Simulation summary

We ran DFT (PBEsol) on LiYS<sub>2</sub> [I4<sub>1</sub>/amd] ((001)-plane biaxial strain: +1.6%) and found that its energy relative to the unstrained cell is 5.354 meV/atom and its mean in-plane stress, positive in tension is 2.601 GPa.

When 4H-zinc sulfide [P6<sub>3</sub>mc] (uniaxially strained by -1% along [0001]) is calculated with vdW-DF, the energy relative to the unstrained cell is 0.872 meV/atom and the uniaxial stress, positive in tension is -1.233 GPa.

When ordered ZnS<sub>0.25</sub>Se<sub>0.75</sub> [Cm] ((001)-plane biaxial strain: -1%) is calculated with DFT (PBEsol), the energy relative to the unstrained cell is 1.395 meV/atom and the mean in-plane stress, positive in tension is -1.046 GPa.

When Al<sub>3</sub>AsSb<sub>2</sub> [I-4m2] ((001)-plane biaxial strain: -2.4%) is calculated with PET-OMAD-S+D3(BJ) (machine-learned potential), the energy relative to the unstrained cell is 7.950 meV/atom and the mean in-plane stress, positive in tension is -2.053 GPa.

When MgZn<sub>2</sub>S<sub>3</sub> [I-4m2] (sheared by +0.75% between the [001] and [110] axes) is calculated with MS0 (remark: doubtful: the cell isn't fully relaxed), the energy relative to the unstrained cell is 0.103 meV/atom and the shear stress is 0.342 GPa.

When silicon carbide [I2<sub>1</sub>2<sub>1</sub>2<sub>1</sub>] ((001)-plane biaxial strain: -1%) is calculated with r2SCAN meta-GGA, the energy relative to the unstrained cell is 2.294 meV/atom and the mean in-plane stress, positive in tension is -3.312 GPa.

We ran DFT (PBEsol) on delafossite YCuO2 [R-3m] (+1% biaxial strain in the (11-20) plane) and found that its energy relative to the unstrained cell is 2.441 meV/atom and its mean in-plane stress, positive in tension is 2.580 GPa.

We ran DFT-LDA on ordered AgInSe<sub>0.5</sub>S<sub>1.5</sub> [C2] ((001)-plane biaxial strain: +1.5%) and found that its energy relative to the unstrained cell is 2.201 meV/atom and its mean in-plane stress, positive in tension is 0.980 GPa.

We ran vdW-DF-C09 on ordered GaTe<sub>0.25</sub>Se<sub>0.25</sub>S<sub>0.5</sub> [Cm] ((100) biaxial strain, ε<sub>∥</sub> = +2%, ε<sub>⊥</sub> = 0) and found that its energy relative to the unstrained cell is 6.634 meV/atom and its mean in-plane stress, positive in tension is 2.043 GPa.

We ran optB86b-vdW on Pb<sub>2</sub>SnSSe<sub>2</sub> [P-3m1] ((10-10)-plane biaxial strain: -1%) and found that its energy relative to the unstrained cell is 1.497 meV/atom and its mean in-plane stress, positive in tension is -0.830 GPa.

When Sc2Se3 [Immm] (-0.5% uniaxial strain along [010]) is calculated with r2SCAN meta-GGA, the energy relative to the unstrained cell is 0.306 meV/atom and the uniaxial stress, positive in tension is -0.726 GPa.

We ran PET-MAD-S 1.6 (machine-learned potential) on MgZnCd2Te4 [Cm] (+3% biaxial strain in the (010) plane, other dimensions held) and found that its energy relative to the unstrained cell is 16.04 meV/atom and its mean in-plane stress, positive in tension is 2.448 GPa.